Simulation summary

With SevenNet-l3i5 (machine-learned potential), we obtain for trigonal Li2AgHF2 (P-3m1) ((0001) biaxial strain, ε = -1.5%) a strain energy E_s of 1.823 meV atom⁻¹ and a half-trace of the in-plane stress tensor (compression negative) of -1.889 GPa.